Calculated properties

HfZr3Au4Al4 (space group Imm2, no. 44); DFT-PBEsol (remark: doubtful: it relaxed to a cell whose proportions differ from the given one's by over 8%); B0: 114 GPa
stannite Ag2CdGeSe4 (space group I-42m, no. 121); PET-OMAD-S (machine-learned potential); B0: 54 GPa
BeCu2GeTe2Se2 (space group C2, no. 5); PET-OMat-S (machine-learned potential); B0: 56 GPa
AgGaGeO4 (space group I-4, no. 82); DFT-PBEsol; B0: 73 GPa
Hg6SSe2Te3 (space group P3m1, no. 156); DFT-PBEsol; B0: 46 GPa
Ni5GeSn (space group P4/mmm, no. 123); PET-OMat-S (machine-learned potential); B0: 150 GPa
MgGa2O3Se (space group P1, no. 1); SevenNet-l3i5 (machine-learned potential); B0: 70 GPa
Mg4IrAuIn2 (space group P-6m2); MACE-MPA-0 (machine-learned potential); B0: 71 GPa
NiPt2Au9 (space group C2/m, no. 12); PET-OMat-S (machine-learned potential); B0: 154 GPa
PbS2 (space group I4/mcm); DFT-PBEsol; B0: 60 GPa
KAg2 (space group Imma); DFT-PBEsol; B0: 33 GPa
AgCuAl2S4 (space group I-42m, no. 121); HISS; B0: 79 GPa
SrMgLaIn (space group P4mm, no. 99); DFT-HSE06; B0: 32 GPa
ZnSc2In (space group Pmmm, no. 47); MACE-MPA-0 (machine-learned potential); B0: 62 GPa
PtAl4Si (space group R-3m, no. 166); PET-OMat-S (machine-learned potential); B0: 95 GPa
BeZnSn2As4 (space group I-4, no. 82); DFT-PBEsol; B0: 64 GPa